First-principles data

compound, space group, case, functional, remark, calculated band gap [eV]
hexagonal Ge2Pd6Sc, P-62m, -, HISS, -, 0.00
SrRuSn3, I4mm, "(100) surface, 4.8 Å film", DFT (r2SCAN), -, 0.00
Ba2CaO6Te, -, "(110)-oriented film, approx. thickness 12 Å, Se instead of the outermost O", hybrid DFT (HSE06), -, 1.43
cubic CmPd3(111) slab, Pm-3m, t_film = 7.1 Å, DFT (PBEsol), not the ground state, 0.00